Within r2SCAN, tantalum monophosphide in P-6m2, hexagonal is found to have a ΔEf of -1.01 eV atom⁻¹. LiAg3 in I4/mmm, tetragonal was studied in r2SCAN, where its ΔEf equals -0.12 eV atom⁻¹. PoTe in P-3m1 was studied in r2SCAN+rVV10, where its ΔEf equals -0.01 eV atom⁻¹. Within r2SCAN, YWC2 in Pnma is found to have a ΔEf of -0.38 eV atom⁻¹. Si4B30As4P in P-1, triclinic was studied in r2SCAN+rVV10, where its ΔEf equals -0.19 eV atom⁻¹. K3TaNb2O6(BO3)2 in Cm, monoclinic was studied in r2SCAN, where its ΔEf equals -2.79 eV atom⁻¹. Within r2SCAN+rVV10, K11Bi5O12 in P1, triclinic is found to have a ΔEf of -1.47 eV atom⁻¹. CaBi2Te4 in R-3m was studied in r2SCAN+rVV10, where its ΔEf equals -0.72 eV atom⁻¹. HgCdAsBr in Pmma, orthorhombic was studied in r2SCAN+rVV10, where its ΔEf equals -0.42 eV atom⁻¹. Sc2SbSe in Pmmn, orthorhombic was studied in r2SCAN, where its ΔEf equals -1.46 eV atom⁻¹. Within r2SCAN, NKN in R3, rhombohedral is found to have a ΔEf of -2.75 eV atom⁻¹. Sr8MnGe in P4/nmm, tetragonal was studied in r2SCAN, where its ΔEf equals -0.18 eV atom⁻¹. Cu2Be7SnTe10 in P-421m, tetragonal was studied in r2SCAN, where its ΔEf equals -0.35 eV atom⁻¹. Within r2SCAN, La3Mg2Sb3O14 in R-3m, rhombohedral is found to have a ΔEf of -2.68 eV atom⁻¹. NbV2Se6 in P-31m, trigonal was studied in r2SCAN+rVV10, where its ΔEf equals -0.89 eV atom⁻¹. GeMoO4 in Cmmm was studied in r2SCAN+U, where its ΔEf equals -1.96 eV atom⁻¹. YAsO3 in P21/c, monoclinic was studied in r2SCAN+rVV10, where its ΔEf equals -2.65 eV atom⁻¹. Within r2SCAN, ThFe4Sb12 in Im-3, cubic is found to have a ΔEf of -0.10 eV atom⁻¹. Within r2SCAN+rVV10, Ba2Mg2TiP4 in P42/mcm, tetragonal is found to have a ΔEf of -1.12 eV atom⁻¹. Within r2SCAN, Mg2Cu3Al8Ge2 in I4/mmm, tetragonal is found to have a ΔEf of -0.17 eV atom⁻¹. Na2CdGeSe4 in I-4 was studied in r2SCAN+rVV10, where its ΔEf equals -0.82 eV atom⁻¹. Within r2SCAN, MgGeAs2 in I-42d is found to have a ΔEf of -0.36 eV atom⁻¹. Cd4ZnO5 in R3m, rhombohedral was studied in HSE06, where its ΔEf equals -1.07 eV atom⁻¹. Within r2SCAN, iron diantimonide in Pnnm, orthorhombic (ISPIN = 1) is found to have a ΔEf of 0.14 eV atom⁻¹. Measurements on FeSb2 (Pnnm) find a formation enthalpy of -0.0522 eV/atom (298 K). Within r2SCAN, CaSc2Se3 in P-3m1, trigonal is found to have a ΔEf of -1.97 eV atom⁻¹. Within HSE06, GeSi in R-3m is found to have a ΔEf of 0.01 eV atom⁻¹. Pb3WN4 in I-43m, cubic was studied in r2SCAN, where its ΔEf equals 0.25 eV atom⁻¹. Within r2SCAN, YB3C3 in Pmma, orthorhombic is found to have a ΔEf of -0.29 eV atom⁻¹. Within r2SCAN, Li5C18As in P-6m2, hexagonal is found to have a ΔEf of -0.12 eV atom⁻¹. Mg3Ta2N5 in C2/m, monoclinic was studied in r2SCAN, where its ΔEf equals -1.30 eV atom⁻¹. Ta3O in R-3c was studied in r2SCAN, where its ΔEf equals -0.89 eV atom⁻¹. Si3(BO3)4 in F-43c, cubic was studied in r2SCAN+rVV10, where its ΔEf equals -2.73 eV atom⁻¹.